DFT results

| Formula | Symmetry | Case | Functional | Remark | Result |
|---|---|---|---|---|---|
| Mo(cyclo[CCHCHCHCH]) adsorbed at the (110) face of Mo | - | - | rev-vdW-DF2 | this method missed its lab check | energy of formation from Mo(s), CH₄(g) and H₂(g) 5.07 eV |
| Si(100)-(2×1) slab with one NH₂ at the same end of every dimer in a row and one H at the opposite end | - | O atom (in CO; bonded to C; accepting an H bond from N) of reacted CO (turned into CH2NO (with NH2 from the slab, on Si)), surface coverage 0.85 nm⁻² | r²SCAN ΔSCF on r²SCAN+rVV10 geometries | not checked against measurements; other products may be lower | initial-state O 1s chemical shift referenced to C-bonded O in the free CO molecule -3.78 eV |
| 4H-SiC | P6₃mc, No. 186 | W substitutional on Si, at a cubic (k) Si lattice site, total spin moment 0 μB in the +2 charge state and 1 μB in the +1 charge state | HISS | such values missed their lab check | full width at half maximum of the emission band at 0 K for electron capture at charge +2 0.41 eV; full width at half maximum of the emission band at 0 K for hole capture at charge +1 0.41 eV |
| titanium-doped tetragonal-phase Hf₀.₅Zr₀.₅O₂ (P42/nmc), doping level 6.25% of cation sites | - | lattice-matched to the polar phase's (111) plane under -3% biaxial strain, own minimum-energy orientation, cation disorder from a single Hf₁₅Zr₁₅Ti₂O₆₄ SQS | r²SCAN+rVV10 | the tetragonal cell is distorted, and is tetragonal only on average | mean Bader net atomic charge on titanium 2.35 e; mean Bader net atomic charge on hafnium 2.72 e; mean Bader net atomic charge on zirconium 2.68 e; mean Bader net atomic charge on oxygen -1.34 e |
| 3C-SiC (F-43m) with As on 3.7% of the Si sites (1.8×10²¹ cm⁻³) | - | periodic array of neutral dopants, at the undoped r2SCAN lattice, no spin-orbit coupling | r²SCAN | not checked against measurements | EF relative to the CB edge 0.702 eV |
| Ti(NH₂)F₄* → Ti(NH)F₄* + H* on N/Ti-terminated TiN(100) | - | - | harmonic transition-state theory on rev-vdW-DF2 | this method missed its lab check on barriers | log10 of the forward rate constant in s⁻¹ at 200 °C 0.5; log10 of the forward rate constant in s⁻¹ at 300 °C 2.7; log10 of the forward rate constant in s⁻¹ at 400 °C 4.2; log10 of the reverse rate constant in s⁻¹ at 300 °C, per site at unit coverages 8.4 |
| bare Cu(100) | - | ordered monolayer of the amine C8H19N (R-NH2 → RNH2*, R = octyl), 3.94 molecules per nm², 1 per cell | r²SCAN+rVV10 on rev-vdW-DF2 geometries | not checked against measurements | grafting energy per molecule from the vapour onto the ungrafted surface (favourable when negative) -1.47 eV; substrate workfunction (WF) before SAM deposition 4.66 eV |
| La3Ru8B6 | Fmmm | r2SCAN structure, axes a < b < c | LAK + Boltzmann transport with a constant mean free path | the same calculation in r2SCAN missed its lab check; a component's sign depends on the scattering that is assumed | ordinary Hall coefficient for B ∥ a and ωcτ ≪ 1 at 295 K (RH < 0 for electrons) -1.26 ×10⁻¹⁰ m³/C; ordinary Hall coefficient R0 at 295 K in a weak field parallel to b (negative for electron-like carriers) 0.962 ×10⁻¹⁰ m³/C; ordinary weak-field Hall coefficient at 295 K with the field along the c axis (negative for electron-like carriers) -0.510 ×10⁻¹⁰ m³/C; low-field ordinary Hall constant at 295 K, averaged over field directions (positive if hole-like) -0.271 ×10⁻¹⁰ m³/C |
| bare W(110) slab | - | reaction HfCpCl3 → C5H4Cl3Hf* + H* (by C-H scission; HfCpCl3 = trichloro(cyclopentadienyl)hafnium) at a full inhibitor layer of bis(dimethylamino)dimethylsilane (bound by SiMe2(NMe2)2 → SiC4H12N* + C2H6N*; 1.3 per nm²), surface cell area 1.48 nm², p = 10 Pa | transition-state theory on r²SCAN+rVV10 | not checked against measurements; assumes that the H is carried off; the inhibitors move aside, over an unknown barrier; with estimated vibrations | log10(r_net / s⁻¹) per site at 150 °C, competing reactions neglected -11.9; log10(r_net / s⁻¹) per site at 250 °C, competing reactions neglected -10.0; log10(r_net / s⁻¹) per site at 350 °C, competing reactions neglected -8.6 |
| reaction Pt(MeCp)(CH3)2* → Pt(MeCp)(CH3)* + CH3* on Si-terminated PtSi(011) (axes b < a < c) | - | - | harmonic transition-state theory on r²SCAN+rVV10//rev-vdW-DF2 | the same calculation in rev-vdW-DF2 missed its lab check on barriers; the barrier may be far too high, as the path may not begin at the reactant's lowest pose | log10 of the forward rate constant in s⁻¹ at 200 °C 5.1; log10 of the forward rate constant in s⁻¹ at 300 °C 6.6; log10 of the forward rate constant in s⁻¹ at 400 °C 7.6; log10 of the reverse rate constant in s⁻¹ at 300 °C, per site at unit coverages -5.3 |
| β-Ga₂O₃ | - | Be substitutional on Ga, at the 4i position with 4 O nearest neighbours at 1.85 Å on average | DD-RSH-CAM | the host's gap may be too wide; this method missed its lab check | (3+/2+) thermodynamic transition level above the valence band edge 1.09 eV; (3+/2+) thermodynamic transition level below the conduction band edge 4.65 eV; acceptor ionization energy (0/-) 2.62 eV; (0/-) thermodynamic transition level below the conduction band edge 3.12 eV |
| OH-terminated amorphous HfO₂ (6.7 OH nm⁻²) | - | methoxo(methyl)bis(methylcyclopentadienyl)hafnium adsorbed on a full inhibitor layer of butanethiol (bound by BuSH + OH* → C4H9S* + H2O; 3.3 per nm²), less one molecule per cell,, surface cell area 1.19 nm², p = 10 Pa | transition-state theory on ωB97M-V//r²SCAN+rVV10 | not checked against measurements; one patch of a glass that a learned potential made; with estimated vibrations | log10(θ) at adsorption-desorption equilibrium for the intact molecule, 250 °C, reactions ignored -5.4 |
| amorphous Si3N4 with 4.3 NH2 and 4.3 NH per nm² | - | reaction [C2H2N3]* + MoO2Cl2 → Cl* + [C2H2N3]MoO2Cl at a full inhibitor layer of 1,2,4-triazole (bound by triazole + NH2* → C2H2N3* + NH3; 3.4 per nm²), 1.16 nm² cell, gas at 10 Pa | transition-state theory on r²SCAN+rVV10 | not checked against measurements; an unconfirmed saddle; its edge-sharing tetrahedra may be unusually reactive; one patch of a glass that a learned potential made; the slab has a lower form; with estimated vibrations | log10(r_net / s⁻¹) per site at 250 °C, competing reactions neglected -6.4; log10(r_net / s⁻¹) per site at 400 °C, competing reactions neglected -5.1; log10(r_net / s⁻¹) per site at 550 °C, competing reactions neglected -4.3 |
| Σ3 (112)[1-10] symmetric tilt grain boundary in rock-salt TiC | - | - | RPBE | not checked against measurements | work of separation 3.98 J m-2 |
| reactant complex of the gas-phase reaction Mo(cyclo[CH2CHCHCHCHCHCH])(CO)2 + HOSiH2OSiH2OH → MoH(cyclo[CH2CHCHCHCHCHCH])(OSiH2OSiH2OH)(CO)2 | - | singlet; second reactant: a molecular model of a pair of neighbouring silanols; surface modeled: silica | r²SCAN-D4//ωB97X-D3(BJ) | not checked against measurements | enthalpy minus the summed enthalpies of the isolated reactants, all at 298 K -115.4 kJ/mol |
| aqueous [Fe(CH3S)(H2O)5]²⁺ | - | octahedral, sextet, ligand bound by 1 thiol S; ligand, in any protonation state: methanethiolate | B3LYP-D4/C-PCM with no outer waters | a ligand is largely a radical, so the oxidation state is only formal | bond length from Fe to the ligand's thiol S 2.299 Å; distance from Fe to the nearest coordinated water oxygen 2.101 Å; longest Fe–O(aqua) distance 2.203 Å |